Simulation summary

hexagonal SnAuLa in P$\bar{6}$2m, no spin; DFT-r2SCAN; bulk modulus: 75 GPa
rock-salt InN in Fm-3m; DFT-r2SCAN; bulk modulus: 186 GPa; vs experiment: bulk modulus = 163 GPa (rock-salt, high-pressure phase, zero-pressure value, energy-dispersive XRD)